First-principles data

| compound | space group | case | theory | remark | result |
|---|---|---|---|---|---|
| Si$_3$N$_4$ (amorphous, 4.3 NH$_2$ + 4.3 NH per nm²) | - | O atom (bonded to Ru, and to Si of the surface) of intact adsorbed RuO4, coverage 0.86 per nm² | r2SCAN on r2SCAN+rVV10 geometries | one small patch, and a learned potential made the glass; the surface is metastable, as it has a lower form; a bond of the surface opens | O Bader charge (ground state) -1.24 e |
| α-quartz SiO$_2$ | - | Zr-for-Si substitution adjacent to a F-for-O substitution, charge +1 | r2SCAN | - | QTAIM charge of a single O atom 4.8 Å away from the defect centre -1.61 e; QTAIM charge of a single O atom 6.0 Å away from the defect centre -1.61 e |
| HfSiO4 | I41/amd | interstitial H, charge +1 | r2SCAN | - | QTAIM charge of a single O atom 3.4 Å away from the defect centre -1.49 e; QTAIM charge of a single O atom 4.3 Å away from the defect centre -1.46 e |
| bixbyite In$_2$O$_3$ | - | interstitial N, charge +3 | r2SCAN | - | ⟨q$_{Bader}$⟩ over 2 O atoms at 1.3 Å from the defect centre -0.73 e; ⟨q$_{Bader}$⟩ over 2 O atoms at 2.5 Å from the defect centre -1.24 e; QTAIM charge of a single In atom 2.7 Å away from the defect centre 1.90 e; ⟨q$_{Bader}$⟩ over 3 In atoms at 2.8 Å from the defect centre 1.93 e; ⟨q$_{Bader}$⟩ over 2 O atoms at 2.8 Å from the defect centre -1.26 e; ⟨q$_{Bader}$⟩ over 2 In atoms at 2.9 Å from the defect centre 1.90 e |
| hydroxyl-covered monoclinic HfO$_2$($\bar{1}$11) with OH densities of 2.3 nm⁻² (terminal) and 2.3 nm⁻² (bridging) | - | surface O atom (bonded to 3 Hf, and to Hf of the adsorbate; 1.3 Å below the adsorbate-free surface's top heavy atom) beside the adsorbed product of the step O-Hf(NEtMe)3* + H2O → O-Hf(NEtMe)2(OH)* + HNEtMe (earlier: Hf(NEtMe)4 binds at O-H and loses NEtMe as HNEtMe), coverage 0.76 per nm² | r2SCAN on r2SCAN+rVV10 geometries | the product may have lower forms | O Bader charge (ground state) -1.36 e; Bader atomic charge q(O) in the core-hole final state, hole charge counted -0.83 e |
| bare W(110) surface | - | O atom (in C6H15O3Si; bonded to C and Si, and to W of the surface; one of 2 alike) of reacted Si(OEt)4 (split into C6H15O3Si (on W) and C2H5O (on W)), coverage 0.88 per nm² | r2SCAN on r2SCAN+rVV10 geometries | other products may be lower | O Bader charge (ground state) -1.37 e; Bader atomic charge q(O) in the core-hole final state, hole charge counted -0.83 e; adsorbate Bader electron gain in the core-hole state (overstates charge transfer) 0.58; CLS_max − CLS_min for O 1s over like atoms (initial state) 0.12 eV |
| OH-terminated amorphous InGaZnO$_4$ (6.9 OH nm⁻²) | - | surface O atom (bonded to Ga, and to Zn of the adsorbate; 0.7 Å above the adsorbate-free surface's top heavy atom) beside the adsorbed product of the step O-H* + O-ZnEt* → (O)2Zn* + C2H6 (earlier: ZnEt2 binds at O-H and loses Et as C2H6), coverage 0.86 per nm² | r2SCAN on r2SCAN+rVV10 geometries | one small patch, and a learned potential made the glass; the surface is metastable, as it has a lower form; the product may have lower forms | O Bader charge (ground state) -1.15 e; Bader atomic charge q(O) in the core-hole final state, hole charge counted -0.70 e |
| monoclinic ZrO$_2$ | - | O vacancy defect adjacent to a Ge-for-Zr substitution, charge 0, on the O site with 3 Zr at 2.05 to 2.16 Å, atom: O with 1 Ge at 1.97 Å and 2 Zr at 2.03 to 2.06 Å, 2.0 Å from the defect | r2SCAN | - | net Bader charge on O in the ground state -1.31 e; Bader charge difference Δq of O (defective minus pristine crystal) -0.01 e |
| OH- and H-passivated Si(100)-2×1 (one of each per dimer, OH lining one side of the row and H the other) | - | O atom (in O3Ru; bonded to Ru, and to 2 Si of the surface; one of 2 alike) of reacted RuO4 (split into O2Ru (on Si) and 2 × O (on Si)), coverage 0.85 per nm² | r2SCAN on r2SCAN+rVV10 geometries | other products may be lower | O Bader charge (ground state) -1.60 e; Bader atomic charge q(O) in the core-hole final state, hole charge counted -0.98 e; adsorbate Bader electron gain in the core-hole state (overstates charge transfer) 0.39 |
| clean m-WO$_3$(001) | - | surface O atom (bonded to W; level with the surface's top heavy atom; one of 4 alike) | r2SCAN on r2SCAN+rVV10 geometries | - | O Bader charge (ground state) -0.78 e; Bader atomic charge q(O) in the core-hole final state, hole charge counted -0.50 e |
| clean NiAl(110) | - | O atom (bonded to Mo, and to Al of the surface; one of 2 alike) of intact adsorbed MoO2Cl2, coverage 1.08 per nm² | r2SCAN on r2SCAN+rVV10 geometries | - | O Bader charge (ground state) -1.18 e; Bader atomic charge q(O) in the core-hole final state, hole charge counted -0.79 e; adsorbate Bader electron gain in the core-hole state (overstates charge transfer) 0.77 |
| OH-terminated amorphous Al$_2$O$_3$ (7.2 OH nm⁻²) | - | O atom (bonded to H and C; donating an H bond to O) of intact adsorbed EtCOOH, coverage 0.90 per nm² | r2SCAN on r2SCAN+rVV10 geometries | one small patch, and a learned potential made the glass; the surface is metastable, as it has a lower form | O Bader charge (ground state) -1.24 e; Bader atomic charge q(O) in the core-hole final state, hole charge counted -0.73 e; adsorbate Bader electron gain in the core-hole state (overstates charge transfer) 0.14 |
| HfZrO4 | Pc | C on O's site next to interstitial H, polar orthorhombic phase, Hf and Zr in alternate (001) planes, charge +3, on the O site with 2 Zr at 2.04 to 2.16 Å and 1 Hf at 2.13 Å | r2SCAN | - | ⟨q$_{Bader}$⟩ over 2 O atoms at 1.9 Å from the defect centre -1.23 e; QTAIM charge of a single Zr atom 2.3 Å away from the defect centre 2.63 e; QTAIM charge of a single Hf atom 2.5 Å away from the defect centre 2.55 e; QTAIM charge of a single O atom 2.5 Å away from the defect centre -1.35 e; QTAIM charge of a single O atom 2.6 Å away from the defect centre -1.31 e; ⟨q$_{Bader}$⟩ over 2 O atoms at 2.8 Å from the defect centre -1.34 e |
| clean MgO(100) | - | O atom (bonded to C, and to Mg of the surface; accepting an H bond from O) of intact adsorbed acetylacetone (enol), coverage 0.71 per nm² | r2SCAN on r2SCAN+rVV10 geometries | at best metastable, as a reacted form is lower | O Bader charge (ground state) -1.24 e |
| Si$_2$N$_2$O | Cmc2$_1$ | P-for-Si substitution, charge -1 | r2SCAN | - | QTAIM charge of a single O atom 4.4 Å away from the defect centre -1.65 e; QTAIM charge of a single N atom 5.0 Å away from the defect centre -2.31 e; QTAIM charge of a single N atom 5.1 Å away from the defect centre -2.31 e |
| (0001) face of ruthenium with 25% of its hcp hollows filled by oxygen in a 2×2 superstructure | - | O atom (bonded to Ru) of intact adsorbed RuO4, coverage 0.99 per nm² | r2SCAN on r2SCAN+rVV10 geometries | partly dissociated, with a bond stretched by over 18%; at best metastable, as a reacted form is lower | O Bader charge (ground state) -0.61 e; Bader atomic charge q(O) in the core-hole final state, hole charge counted -0.50 e; adsorbate Bader electron gain in the core-hole state (overstates charge transfer) 0.89 |
| bare Ir(111) surface | - | O atom (bonded to C, and to Ir of the surface; accepting an H bond from O) of intact adsorbed hexafluoroacetylacetone (enol), coverage 0.98 per nm² | r2SCAN on r2SCAN+rVV10 geometries | - | O Bader charge (ground state) -1.04 e; Bader atomic charge q(O) in the core-hole final state, hole charge counted -0.69 e; adsorbate Bader electron gain in the core-hole state (overstates charge transfer) 0.73 |
| Mo(110) with half a monolayer of O adsorbed at three-fold hollows in a (2×1) pattern | - | O atom (in CO; bonded to C) of reacted tricarbonyl(2,3-dimethylbutadiene)ruthenium (split into C8H10O2Ru (on Mo and O) and CO (on Mo)), coverage 0.89 per nm² | r2SCAN on r2SCAN+rVV10 geometries | other products may be lower | O Bader charge (ground state) -1.14 e; Bader atomic charge q(O) in the core-hole final state, hole charge counted -0.75 e; adsorbate Bader electron gain in the core-hole state (overstates charge transfer) 0.98 |